| Crystal | Space group | System | Functional | Remark | Result |
|---|---|---|---|---|---|
| Ca2Cu2BiSb | P-4m2 | 1 + 1 superlattice | GGA-PBEsol | - | density of states within about 0.4 eV of the Fermi level 0.088 states/eV per atom; shear modulus (Hill average) 36.63 GPa; Young's modulus (Hill average) 90.95 GPa; Poisson's ratio (Hill average) 0.241; longitudinal speed of sound in a polycrystal 4.066 km/s; transverse speed of sound in a polycrystal 2.374 km/s |
| orthorhombic SrCuO2 | - | - | SCAN+rVV10 | - | density of states within about 0.4 eV of the Fermi level 0.175 states/eV per atom |
| NbMoWAl | P4/mmm | m/n superlattice, m = 1, n = 1 | mBEEF | - | density of states within about 0.4 eV of the Fermi level 0.835 states/eV per atom |
| Fe2CoAl4 | I4/mmm | - | GGA-PBEsol | doubtful: the average over energy may be far from the value at the Fermi level itself, and can even change the other way | density of states within about 0.4 eV of the Fermi level 0.804 states/eV per atom |
| ZrMnZn3Hg | R3m | - | r²SCAN | - | density of states within about 0.4 eV of the Fermi level 0.586 states/eV per atom; spin polarisation near the Fermi level -28.87 %; largest spin moment on one atom 3.810 μB |
| Ta2Mo3W3 | Pmmm | m/n superlattice, m = 1, n = 1 | HSE | - | density of states within about 0.4 eV of the Fermi level 0.346 states/eV per atom |
| NdCd | Pm-3m | - | LDA | - | density of states within about 0.4 eV of the Fermi level 2.670 states/eV per atom; spin polarisation near the Fermi level 75.63 %; largest spin moment on one atom 3.854 μB |
| K2AgF5 | P4/mmm | - | r²SCAN | - | density of states within about 0.4 eV of the Fermi level 0.431 states/eV per atom |